Computed values

| compound | symmetry | system | functional | remark | result |
|---|---|---|---|---|---|
| hexagonal Ga2Mn3Tm3Si | P-62m, no. 189 | - | r²SCAN | - | enthalpy of formation -0.56 eV atom⁻¹ |
| Ba2ZrS4 | I4/mmm | - | r2SCAN+rVV10 | - | absolute value of eQV_zz/h at the zirconium nucleus 3.10 MHz; highest zero-field quadrupole resonance frequency of the Zr nuclei 0.931 MHz |
| orthorhombic HfPd<sub>3</sub>Rb<sub>2</sub>S<sub>6</sub> | Fmmm, No. 69 | - | r2SCAN shifted to the HSE06 gap | - | RI at 589 nm (along a) 2.90; index of refraction along b at a wavelength of 589 nm 2.58; refractive index n<sub>c</sub> at 589 nm 2.83 |
| orthorhombic LiPb<sub>2</sub>S<sub>4</sub>Sb | Imma, No. 74 | 121Sb Mössbauer spectrum | r²SCAN | - | Sb isomer shift δ (vs. InSb) -8.03 mm/s; signed quadrupole coupling constant (QCC) of Sb 3.42 mm/s; Sb-site V<sub>zz</sub> -7.80 ×10²¹ V/m²; EFG asymmetry parameter η at the Sb site 0.03 |
| rhombohedral B<sub>2</sub>Eu<sub>3</sub>Pt<sub>7</sub> | R-3m, No. 166 | - | r²SCAN | - | reflectivity at 450 nm 51 %; reflectivity at 550 nm 54 %; reflectivity at 633 nm 62 %; reflectivity at 650 nm 63 % |
| Sc6Ni5Cu | Cmmm | - | r²SCAN | metallic, and in good metals electrons carry most of the heat | Pugh's ratio B/G 2.37; longitudinal acoustic velocity 5.67 km/s; transverse sound velocity 2.95 km/s; v<sub>m</sub> 3.30 km/s; θ<sub>D</sub> 391 K; amorphous limit of the lattice thermal conductivity 1.0 W m-1 K-1 |
| orthorhombic BiMoO<sub>4</sub> | Pnc2, No. 30 | - | r2SCAN+U shifted to the HSE06 gap | - | calculated absorption edge offset above E<sub>g</sub> 0.17 eV; energy at which direct absorption first reaches 10 per micrometre 3.04 eV; direct optical absorption coefficient α at λ = 589 nm 2.7 per μm; maximum theoretical PV efficiency for a 0.5-micrometer-thick absorber (direct absorption only) 26.9 % |
| monoclinic Ag<sub>3</sub>Br<sub>2</sub>Cl<sub>6</sub>Tl | C2/m, No. 12 | - | r2SCAN+rVV10 | - | Tl-site V<sub>zz</sub> -28.6 ×10²¹ V/m²; EFG asymmetry parameter η at the Tl site 0.16; Br-site V<sub>zz</sub> -36.6 ×10²¹ V/m²; EFG asymmetry parameter η at the Br site 0.51; absolute value of eQV_zz/h at the bromine nucleus 273 MHz; highest zero-field quadrupole resonance frequency of the Br nuclei 142 MHz |